Ru4Ir4Co in I4/mmm, #139 / r2SCAN meta-GGA (remark: doubtful: it includes the strain energy of another functional's geometry) / ΔEf 0.04 eV atom⁻¹
BaCu3O4 in Cmmm, #65, Cs atom occupying a Ba lattice site, substitution level 1/4 / HSE06 hybrid DFT (remark: doubtful) / calculated largest eigenvalue gap in the neighborhood of the Fermi level 2.033 eV / calculated ε(lowest unoccupied) − ε(highest occupied) 0.000 eV / net spin magnetisation per cell 3 μB / max. atomic spin moment ms 0.625 μB
Ni3Cu in C2/m, #12, (010) facet, 3.7 Å slab / DFT (PBEsol) / E_vac − EF 4.57 eV
neptunyl(VI) fluoride in R-3m, #166, freestanding sheet, 1L / rVV10 / conduction band minimum below the vacuum level 7.14 eV
MnPd14Ag in P4/mmm, neutral Ag-on-Pd antisite (site 2 of 5), 32-atom cell, from the pure elements / r2SCAN meta-GGA / energy of formation -0.19 eV
SrCuPtGe2 in I-4m2, (100) surface, 10.7 Å film / HISS (remark: doubtful) / electronic density of states near the Fermi level (within about 0.2 eV) 0.373 states/eV per atom
chalcopyrite cadmium silicon phosphide, Sb atom occupying a P lattice site, substitution level 1/16 / DFT (PBEsol) / energy of substitution 1.01 eV
Ti5TaIr2 in P-4m2, #115 / DFT (PBEsol) / electronic density of states near the Fermi level (within about 0.4 eV) 1.157 states/eV per atom
EuTiO3Cl in C2/m, #12 / DFT (PBEsol) / V/N 15.1 Å³/atom
InGa3Al2N6 in P31m, (10-10) surface, 14.5 Å film / MVS / valence band maximum below the vacuum level 6.29 eV
VIrGa in P-62m, #189, (10-10) facet, 18.6 Å slab / DFT (PBEsol) / calculated band-gap energy 0.00 eV
SrPtIn in P-62m, (10-10) surface, 6.6 Å film / DFT (PBEsol) (remark: doubtful) / electronic density of states near the Fermi level (within about 0.2 eV) 0.432 states/eV per atom
ordered Ba0.5Sr0.5CdSbBr in P2/m, #10 / DFT (PBEsol) / SrCdSbBr–BaCdSbBr mixing energy (R-3m endmembers as reference) 0.138 meV atom⁻¹
CdF2 in P42/mnm, Ga substituting for Cd, 1 in 8 / DFT-LDA (remark: doubtful: it includes the strain energy of another functional's geometry) / energy of substitution -0.71 eV
Ti2ZnAl in P4/mmm, #123, neutral Ti antisite on the Zn site, 32-atom simulation cell, with respect to the elemental phases / r2SCAN meta-GGA / energy of formation 0.98 eV
ZnMoF6, Fe substituting for Mo in a sheet, 1 in 4 / r2SCAN+rVV10 / E_vac − EF 6.95 eV
MgY2Au, (110)-oriented slab, ca. 8 Å thick, outermost gold exchanged for mercury / DFT (PBEsol) / calculated band-gap energy 0.00 eV
Cs2NaTiBr6, (110)-oriented slab, ca. 8 Å thick, outermost bromine exchanged for iodine / DFT (PBEsol) / max. atomic spin moment ms 0.902 μB
beta-CuCNS in P63mc, #186, Zr atom occupying a Cu lattice site, substitution level 1/8 / r2SCAN meta-GGA (remark: doubtful) / max. atomic spin moment ms 0.816 μB
Sc2Hf3N4 in P-3m1, Bi substituting for Hf (3-fold site), 1 in 12 / r2SCAN+SOC / electronic density of states near the Fermi level (within about 0.4 eV) 0.250 states/eV per atom
φ-AgIn2 in I4/mcm, Al substituting for In, 1 in 16 / r2SCAN meta-GGA / energy of substitution 0.42 eV
infinite-layer SrCuO2, Se atom occupying a Cu lattice site, substitution level 1/8 / r2SCAN meta-GGA / electronic density of states near the Fermi level (within about 0.4 eV) 0.223 states/eV per atom
ordered W0.625Mo0.375 in R32, #155 / EAM (force field) / V/N 16.6 Å³/atom
ordered Ga0.2Al0.8As0.4Sb0.6 in P1, #1, neutral Sb vacancy (next to 4 Al), periodic cell with 40 atoms / DFT-LDA (remark: doubtful: the moment doesn't fit the electron count, so bands are partly filled on this k-mesh) / net spin magnetisation per cell 0.816 μB / max. atomic spin moment ms 0.353 μB